Computed values

copper iron sulfide (CuFeS2) [P-4m2]
functional: r2SCAN meta-GGA
ρ: 4.24 g/cc
energy relative to competing phases: -37 meV per atom
cohesive energy: 4.15 eV/atom
lab value: CuFeS2 (chalcopyrite, I-42d): density = 4.088 g/cm³ (at STP)

Nd4Ni4In [Immm]
functional: r2SCAN meta-GGA
ρ: 7.76 g/cc
energy relative to competing phases: 5 meV per atom
density of states at the Fermi level: 0.72 per eV per atom